Crystal & Space group & Case & Method & Remark & Lowest optical phonon at the zone centre (negative if imaginary) [cm⁻¹] \\
\hline
NaInO$_2$ & R$\bar{3}$m & on the lattice of AgInO2 & SevenNet-0 (machine-learned potential) & - & -120.3 \\
TaAs & I4$_1$md & - & GGA-PBE & - & 120.7 \\
Li$_{12}$Mn$_4$SO$_{11}$ & Amm2 & - & MACE-MPA-0 (machine-learned potential) & not the ground state & 13.77 \\
TiAl$_2$ & Cmmm & +2.4% uniaxial strain along [100], other dimensions held & PET-OMat-S (machine-learned potential) & - & 199.7 \\